[r2SCAN+rVV10] α-cristobalite SiO2(101) surface with 4.9 single silanol groups per nm², band of the antisymmetric C-H stretch of CH3 bonded to two Al (the higher in wavenumber of 2 such; one mode per cell) at the reacting site after the step O-SiMe3* + Al2Me6 → O-Al2Me5* + SiMe4 (earlier: SiMe3(NMe2) binds at O-H and loses NMe2 as HNMe2), computational cell 1.6 nm² in area (remark: the product may have lower forms): average interatomic distance in the bonds that stretch = 1.093 Å, bond-parallel Cartesian force constant k∥ between the two bonded atoms = 30.7 eV/Å²